Calculated properties

HSE06 on r2SCAN geometries predicts that a Ga atom (bonded to 4 O at 1.80 to 1.90 Å) (the 3rd highest in coupling of 5 such) in In-Ga-O in the amorphous phase (In:Ga at. ratio 1:2) (defect-free, melt-quenched sample 6) (remark: such values missed their lab check; a learned potential made the glass) has a C_Q(⁷¹Ga) of 9.9 MHz. HSE06 on r2SCAN geometries predicts that a Ga atom (bonded to 4 O; 3.21 Å from the defect) at an O vacancy holding two H (charge +2; as one H on metal and a hydroxyl; the missing O was bonded to 2 Ga and 1 Zn; nearest metals Ga at 1.8 Å, Zn at 2.2 Å, Ga at 2.9 Å, Zn at 3.1 Å and Ga at 3.2 Å) in Ga-Zn-O in the amorphous phase (Ga:Zn at. ratio 1:1) (remark: such values missed their lab check; a learned potential made the glass) has a C_Q(⁷¹Ga) of 14.4 MHz. r²SCAN gives a Ga atom (bonded to 4 O; 3.15 Å from the defect) at interstitial H (charge -1; as a hydroxyl; nearest metals Zn at 2.5 Å, Ga at 2.7 Å, Zn at 2.7 Å, In at 2.9 Å and In at 2.9 Å) in amorphous InGaZnO_x (In/Ga/Zn molar ratio 2/1/3) (remark: such values missed their lab check; a learned potential made the glass; it may ionize in a larger cell; metals trap two of the electrons, and in HSE06 such forms are almost never as stable as charge +1; includes a lasting rearrangement of the glass) a C_Q(⁷¹Ga) of -14.5 MHz and an asymmetry parameter η of the electric field gradient tensor of 0.87. LAK on r2SCAN geometries gives a Ga atom (bonded to 4 O; 3.35 Å from the defect) at an O vacancy holding one H (charge -1; as H on metal; the missing O was bonded to 3 In and 1 Ga; nearest metals Ga at 1.5 Å, In at 2.4 Å, In at 2.4 Å, In at 2.5 Å and Ga at 3.6 Å) in amorphous In-Ga oxide (In:Ga = 1:1) (remark: such values missed their lab check; a learned potential made the glass; it may ionize in a larger cell; metals trap two of the electrons, and in HSE06 such forms are almost never as stable as charge +1) a C_Q(⁷¹Ga) of 10.3 MHz. r²SCAN predicts that a Ga atom (bonded to 4 O at 1.81 to 1.91 Å) in amorphous InGaZnO_x (In/Ga/Zn molar ratio 3/2/1) (defect-free, melt-quenched sample 3) (remark: such values missed their lab check; a learned potential made the glass) has a C_Q(⁷¹Ga) of 21.8 MHz and an asymmetry parameter η of the electric field gradient tensor of 0.10. LAK on r2SCAN geometries predicts that a Ga atom (bonded to 4 O; to 5 O without the defect; 2.13 Å from the defect) at an O vacancy (charge +2; the missing O was bonded to 3 Ga; nearest metals Ga at 2.1 Å, Ga at 2.3 Å, Ga at 2.7 Å, Ga at 2.7 Å and Ga at 3.8 Å) in In-Ga-O in the amorphous phase (In:Ga at. ratio 1:5) (remark: such values missed their lab check; a learned potential made the glass) has a C_Q(⁷¹Ga) of -19.3 MHz. r²SCAN predicts that a Ga atom (bonded to 4 O; to 5 O without the defect; 2.20 Å from the defect) at an O vacancy (charge +2; the missing O was bonded to 3 Ga; nearest metals Ga at 1.9 Å, Ga at 2.2 Å, Ga at 2.9 Å, Ga at 3.0 Å and Ga at 3.2 Å) in Ga2O3 (amorphous) (remark: such values missed their lab check; a learned potential made the glass; includes a lasting rearrangement of the glass) has a C_Q(⁷¹Ga) of 18.7 MHz and an asymmetry parameter η of the electric field gradient tensor of 0.25. LAK on r2SCAN geometries predicts that a Ga atom (neighbours O at 1.82, 1.82 and 1.91 Å; H at 1.58 Å; nearest metal Zn at 2.59 Å; 1.58 Å from the defect) at an O vacancy holding one H (charge -1; as H on metal; the missing O was bonded to 1 Ga and 3 Zn; nearest metals Zn at 1.7 Å, Ga at 1.9 Å, Zn at 1.9 Å, Zn at 2.0 Å and Zn at 3.5 Å) in amorphous Ga-Zn oxide (Ga:Zn = 1:2) (remark: such values missed their lab check; a learned potential made the glass; it may ionize in a larger cell; metals trap two of the electrons, and in HSE06 such forms are almost never as stable as charge +1) has a C_Q(⁷¹Ga) of 21.8 MHz and an asymmetry parameter η of the electric field gradient tensor of 0.71. r²SCAN gives a Ga atom (bonded to 4 O; 3.57 Å from the defect) at an O vacancy (charge 0; the missing O was bonded to 3 Ga; nearest metals Ga at 1.6 Å, Ga at 1.7 Å, Zn at 3.4 Å, Zn at 3.4 Å and Ga at 3.5 Å) in Ga-Zn-O in the amorphous phase (Ga:Zn at. ratio 2:1) (remark: such values missed their lab check; a learned potential made the glass; includes a lasting rearrangement of the glass) a C_Q(⁷¹Ga) of -24.0 MHz and an asymmetry parameter η of the electric field gradient tensor of 0.20. LAK on r2SCAN geometries predicts that a Ga atom (bonded to 4 O; 3.73 Å from the defect) at an O vacancy holding two H (charge 0; as two H on metals; the missing O was bonded to 1 In, 1 Ga and 1 Zn; nearest metals Ga at 1.7 Å, Zn at 2.1 Å, In at 2.2 Å, Zn at 3.4 Å and Ga at 3.5 Å) in amorphous InGaZnO_x (In/Ga/Zn molar ratio 2/1/2) (remark: such values missed their lab check; a learned potential made the glass) has a C_Q(⁷¹Ga) of 25.0 MHz. HSE06 on r2SCAN geometries gives a Ga atom (bonded to 4 O; 2.64 Å from the defect) at an O vacancy (charge +2; the missing O was bonded to 3 Ga and 1 Zn; nearest metals Zn at 2.3 Å, Ga at 2.4 Å, Ga at 2.5 Å, Ga at 2.6 Å and Ga at 3.2 Å) in Ga-Zn-O in the amorphous phase (Ga:Zn at. ratio 5:1) (remark: such values missed their lab check; a learned potential made the glass; includes a lasting rearrangement of the glass) a C_Q(⁷¹Ga) of 27.1 MHz. r²SCAN gives a Ga atom (with a share of the trapped electrons; neighbours O at 1.85 and 1.86 Å; nearest metal In at 2.76 Å; 2.73 Å from the defect) at an O vacancy (charge 0; the missing O was bonded to 1 In and 2 Zn; nearest metals Zn at 1.9 Å, Zn at 2.0 Å, Ga at 2.7 Å, In at 2.7 Å and Zn at 3.5 Å) in amorphous InGaZnO_x (In/Ga/Zn molar ratio 1/1/2) (remark: such values missed their lab check; a learned potential made the glass) a C_Q(⁷¹Ga) of 53.8 MHz and an asymmetry parameter η of the electric field gradient tensor of 0.41.